Simulation summary

## bare Rh(111), ordered monolayer of the carboxylic acid C11H5F17O2 (R-COOH → RCOO* + ½ H2, R = 1H,1H,2H,2H-perfluorodecyl)
BEEF-vdW on rev-vdW-DF2 geometries results
remark: not checked against measurements; a small difference, which magnifies errors
ΔE_rxn per additional molecule for a coverage change from 2.30 to 2.68 nm⁻² (exothermic if negative): -2.8 eV
ΔE_rxn per additional molecule for a coverage change from 2.68 to 3.22 nm⁻² (exothermic if negative): -1.0 eV

## bare Co(0001), ordered monolayer of the alkyne C20H38 (R-C≡CH → RCC* + ½ H2, R = octadecyl)
BEEF-vdW on rev-vdW-DF2 geometries results
remark: not checked against measurements; a small difference, which magnifies errors
ΔE_rxn per additional molecule for a coverage change from 3.81 to 4.76 nm⁻² (exothermic if negative): -2.3 eV
ΔE_rxn per additional molecule for a coverage change from 4.76 to 5.44 nm⁻² (exothermic if negative): -1.1 eV

## bare Ti(0001), ordered monolayer of the thiol C18H38S (R-SH → RS* + ½ H2, R = octadecyl)
rev-vdW-DF2 results
remark: not checked against measurements; r2SCAN+rVV10's magnetism here may be an artefact; a small difference, which magnifies errors; at one density or more, without spin, though the layer may be magnetic
ΔE_rxn per additional molecule for a coverage change from 3.85 to 4.49 nm⁻² (exothermic if negative): -3.4 eV
ΔE_rxn per additional molecule for a coverage change from 4.49 to 5.39 nm⁻² (exothermic if negative): -4.5 eV

## unmodified aluminum (111), ordered monolayer of the phosphonic acid C4H11O3P (R-PO(OH)2 → RPO3* + H2, R = butyl)
BEEF-vdW on rev-vdW-DF2 geometries results
remark: not checked against measurements; a thicker slab binds a little more weakly; a small difference, which magnifies errors
ΔE_rxn per additional molecule for a coverage change from 3.63 to 4.15 nm⁻² (exothermic if negative): -2.8 eV

## unmodified nickel (111), ordered monolayer of the phosphonic acid C8H19O3P (R-PO(OH)2 → RPO3H* + ½ H2, R = octyl)
optB88-vdW on rev-vdW-DF2 geometries results
remark: not checked against measurements; a small difference, which magnifies errors
ΔE_rxn per additional molecule for a coverage change from 3.21 to 3.85 nm⁻² (exothermic if negative): -2.1 eV
ΔE_rxn per additional molecule for a coverage change from 3.85 to 4.81 nm⁻² (exothermic if negative): -3.0 eV

## hydroxylated rutile SnO2(110), with 4.7 terminal OH and 4.7 bridging OH per nm², ordered monolayer of the aminosilane C14H16F17NSi (O-H* + R-SiMe2(NMe2) → O-SiMe2R* + HNMe2, R = 1H,1H,2H,2H-perfluorodecyl)
rev-vdW-DF2 results
remark: not checked against measurements; sensitive to the slab's thickness; a small difference, which magnifies errors
ΔE_rxn per additional molecule for a coverage change from 2.33 to 3.11 nm⁻² (exothermic if negative): 0.6 eV

## bare NiAl(110) surface, ordered monolayer of the alkyne C14H26 (R-C≡CH → RCC* + ½ H2, R = dodecyl)
rev-vdW-DF2 results
remark: not checked against measurements; a small difference, which magnifies errors
ΔE_rxn per additional molecule for a coverage change from 3.46 to 4.33 nm⁻² (exothermic if negative): -2.8 eV

## bare RuO2(110) surface, ordered monolayer of the amine C8H19N (R-NH2 → RNH2*, R = octyl)
optB88-vdW on rev-vdW-DF2 geometries results
remark: not checked against measurements; r2SCAN+rVV10's magnetism here may be an artefact; a small difference, which magnifies errors; at one density or more, without spin, though the layer may be magnetic
ΔE_rxn per additional molecule for a coverage change from 2.55 to 3.40 nm⁻² (exothermic if negative): -2.1 eV
ΔE_rxn per additional molecule for a coverage change from 3.40 to 5.10 nm⁻² (exothermic if negative): -1.2 eV

## 4H-SiC(0001), with one OH on each top Si atom, ordered monolayer of the aminosilane C15H35NOSi (O-H* + R-SiMe2(NMe2) → O-SiMe2R* + HNMe2, R = 11-hydroxyundecyl)
BEEF-vdW on rev-vdW-DF2 geometries results
remark: not checked against measurements; on the hexagonally stacked one of this polytype's two terraces; a small difference, which magnifies errors
ΔE_rxn per additional molecule for a coverage change from 2.44 to 3.05 nm⁻² (exothermic if negative): -1.1 eV

## unmodified copper (100), ordered monolayer of the alcohol C4H10O (R-OH → RO* + ½ H2, R = butyl)
rev-vdW-DF2 results
remark: not checked against measurements; a small difference, which magnifies errors
ΔE_rxn per additional molecule for a coverage change from 3.94 to 4.51 nm⁻² (exothermic if negative): -0.9 eV
ΔE_rxn per additional molecule for a coverage change from 4.51 to 5.26 nm⁻² (exothermic if negative): -0.7 eV

## unmodified iridium (111), ordered monolayer of the thiol C12H10S (R-SH → RS* + ½ H2, R = biphenyl-4-yl)
rev-vdW-DF2 results
remark: not checked against measurements; a thicker slab probably binds a little more strongly; a small difference, which magnifies errors
ΔE_rxn per additional molecule for a coverage change from 3.93 to 4.49 nm⁻² (exothermic if negative): -0.6 eV
ΔE_rxn per additional molecule for a coverage change from 4.49 to 5.24 nm⁻² (exothermic if negative): -0.8 eV

## unmodified platinum (111), ordered monolayer of the sulfonic acid C6H6O3S (R-SO3H → RSO3* + ½ H2, R = phenyl)
r2SCAN+rVV10 on rev-vdW-DF2 geometries results
remark: not checked against measurements; a small difference, which magnifies errors; at one density or more, includes a rearrangement of the surface
ΔE_rxn per additional molecule for a coverage change from 3.75 to 4.28 nm⁻² (exothermic if negative): -1.6 eV
ΔE_rxn per additional molecule for a coverage change from 4.28 to 5.00 nm⁻² (exothermic if negative): -1.5 eV

## bare β-Ga2O3(010), ordered monolayer of the alcohol C10H5F17O (R-OH → RO* + H*, R = 1H,1H,2H,2H-perfluorodecyl, H* on a surface anion)
BEEF-vdW on rev-vdW-DF2 geometries results
remark: not checked against measurements; the uncoated surface has a lower, rebuilt form; a small difference, which magnifies errors; at one density or more, includes a rearrangement of the surface
ΔE_rxn per additional molecule for a coverage change from 1.46 to 2.91 nm⁻² (exothermic if negative): -2.0 eV

## bare AlN(10-10), ordered monolayer of the thiol C7H8S (R-SH → RS* + H*, R = benzyl, H* on a surface anion)
optB88-vdW on rev-vdW-DF2 geometries results
remark: not checked against measurements; a small difference, which magnifies errors
ΔE_rxn per additional molecule for a coverage change from 2.59 to 3.24 nm⁻² (exothermic if negative): -3.0 eV
ΔE_rxn per additional molecule for a coverage change from 3.24 to 4.32 nm⁻² (exothermic if negative): -3.4 eV